Calculated properties

DFT (LDA) predicts that HfO2 with the monoclinic P21/c structure, N incorporated on 3.12% of anion sites, O-site vacancies (1.56%) providing charge compensation (clamped to the polar phase's (001) plane at 0% biaxial strain, in its own lowest orientation, Hf32O61N2 cell) (remark: not checked against measurements) has an average low-frequency dielectric constant at constant strain of 17.4, a static permittivity normal to the film at fixed strain, with its long axis along the film's normal and its twofold axis in the film's plane of 14.9, an average high-frequency dielectric constant ε∞ of 5.08, a lowest principal clamped static permittivity ε^S of 14.6, an ε2^S (static, ε1^S ≤ ε2^S ≤ ε3^S, principal values) of 18.6 and a maximum principal value of the clamped static dielectric tensor (constant strain) of 19.0.

HSE06-D3(BJ) gives the band of the Si-O stretch of OH bonded to Si (mixed with the motion of the slab's own bonds; one mode per cell) at the reacting site after the step O-HfCl3* + H2 → O-HfHCl2* + HCl (earlier: HfCl4 binds at O-H and loses Cl as HCl) on α-cristobalite SiO2(101) with 4.9 single silanols per nm² (1.6 nm² cell) (remark: such values missed their lab check in r2SCAN+rVV10; the product may have lower forms) a harmonic normal-mode frequency of 938 cm-1.

DFT-HSE06 gives Ni_i in zeta-diniobium pentoxide (remark: a lower state may be missing; a charge may not be stable; this method missed its lab check on levels) a zero-phonon line for electron capture in charge state +3 of 3.04 eV, a relaxation energy for electron capture in charge state +3 of 1.21 eV, an average phonon energy ⟨ħω⟩ for electron trapping at a defect of charge +3 of 77 meV, a lower-bound Huang-Rhys factor for capture of an electron by the defect with charge +3 of 15.8, a classical barrier for electron capture by multiphonon emission at a center of charge +3 of 0.68 eV and an emission maximum assuming radiative electron capture by a center of charge +3 of 1.82 eV.

PBE0-D3(BJ) on r2SCAN+rVV10 geometries predicts that one H2O molecule in GeSe (amorphous) (at one cell's lowest site, centred 1.11 Å from the nearest atom of the undisturbed glass, closest contact O to Ge 2.00 Å) (remark: not checked against measurements; a learned potential made the glass) has a solution energy E_sol (gas-phase reference, negative = bound) of -0.52 eV.